Calculated properties

Calculations on hydrogen in an interstitial position in Ag2 S1 Se2 Sn1 (space group #36) (growth conditions giving the lowest defect formation energy) with r²SCAN+rVV10 with HSE06 band edges yield a ΔHf (EF = E_VBM + Eg/2) of 1.08 eV.